BEEF-vdW predicts that In1 Pd2 Sr1 (space group R$\bar{3}$m, rhombohedral) has a density of states within about 0.4 eV of the Fermi level of 0.480 states/eV per atom. PBEsol predicts that Al2 Nb1 Ni1 (space group P4/mmm, tetragonal) has a density of states within about 0.4 eV of the Fermi level of 0.413 states/eV per atom. r²SCAN+D3(BJ)-ATM gives Rh2Sn3 (space group P63/mmc) a volume of 20.2 Å³ per atom. PBEsol gives a substitutional Li impurity at the Mg site (6-fold site) in Mg2 O4 Pd1 (space group Imma, orthorhombic) (substituted fraction x = 1/16) a substitution energy of 3.27 eV. r²SCAN gives a substitutional F impurity at the O site in La5 O1 Sn3 (space group Fmmm, orthorhombic) (substituted fraction x = 1/4) a substitution energy of 0.54 eV. vdW-DF3-opt1 predicts that Ag1 W7(010) surface (space group Cmmm, orthorhombic) (11.1 Å thick) has a work function of 4.94 eV. optB88-vdW gives a substitutional Br impurity at the I site (site 1 of 2) in Bi1 I6 In2 Na1 (space group R3, rhombohedral) (16.7% Br doping) a theoretical widest gap near the Fermi level of 1.987 eV and a theoretical gap between filled and empty levels of 1.987 eV. PBEsol predicts that Co1 Ge1 Sc1 (space group P$\bar{6}$2m, hexagonal) has a lowest optical phonon at the zone centre (negative if imaginary) of 86.31 cm⁻¹. PBEsol gives a neutral missing In atom in Cu1 In1 Sn2 (space group P4/mmm, tetragonal) (32-atom host supercell) a density of states within about 0.4 eV of the Fermi level of 0.395 states/eV per atom. r²SCAN predicts that a neutral missing As atom (site 3 of 7) in ordered Ga$_{0.5}$Al$_{0.5}$As$_{0.875}$Sb$_{0.125}$ (space group Cm, monoclinic) (32-atom host supercell) has a mean outward shift of the defect site's first shell of neighbours of -0.138 Å and a largest shift of a host atom of 0.651 Å. r²SCAN predicts that the (001) surface of SrReF6 (space group Fm-3m) (13.0 Å film) has a magnetic moment of 0.38 μB per atom. r²SCAN predicts that the (100) surface of Mg5La2Sc (space group I4/mmm) (7.5 Å film) (remark: doubtful: the cell's symmetry or starting geometry may have kept it from a lower structure) has a surface energy of 0.89 J/m². PET-OMat-S (machine-learned potential) predicts that In4Al3N7 (space group I-4m2) has a bulk modulus of 146 GPa. PBEsol gives Ca1 Cl1 Fe1 O2 (space group C2/m, monoclinic) (remark: not the ground state) a density of states within about 0.2 eV of the Fermi level of 0.387 states/eV per atom, a spin polarisation near the Fermi level of -54.67 % and a largest spin moment on one atom of 3.119 μB. PBEsol predicts that the (10-11) surface of Li2CaAg2As2 (space group R-3m) (11.2 Å film) has an ionization energy of 3.53 eV. r²SCAN gives Pd2 Sb1 Sr1 (space group Pnma, orthorhombic) a density of states within about 0.4 eV of the Fermi level of 0.304 states/eV per atom.